G0W0@ωB97X-D3(BJ)//ωB97X-D3(BJ) predicts that gaseous Ru(Me-amd)(CO) (name: carbonyl(N,N'-dimethylacetamidinato)ruthenium) (remark: not checked against measurements) has a binding energy of occupied level 25, counted from the highest, with levels of like energy grouped of 22.9 eV, a binding energy of occupied level 26, counted from the highest, with levels of like energy grouped of 23.8 eV, a binding energy of occupied level 27, counted from the highest, with levels of like energy grouped of 26.4 eV, a binding energy of occupied level 28, counted from the highest, with levels of like energy grouped of 29.0 eV and a binding energy of occupied level 29, counted from the highest, with levels of like energy grouped of 33.1 eV. G0W0@ωB97X-D3(BJ)//ωB97X-D3(BJ) predicts that gaseous WCl5(OMe2) (name: pentachloro(dimethyl ether)tungsten) (remark: not checked against measurements) has a binding energy of occupied level 25, counted from the highest, with levels of like energy grouped of 25.3 eV and a binding energy of occupied level 26, counted from the highest, with levels of like energy grouped of 33.7 eV.